[PBEsol] AgInHfS4 (space group Imma), neutral Ag-on-Hf antisite, 56-atom cell (remark: doubtful): M_tot per cell = 0.212 μB, largest atomic spin magnetic moment = 0.032 μB
[HSE06] monoclinic Cd3ZnSn2O8 (space group Pm), neutral Sn vacancy defect (site 2 of 2), 28-atom supercell: M_tot per cell = 4 μB, largest atomic spin magnetic moment = 0.746 μB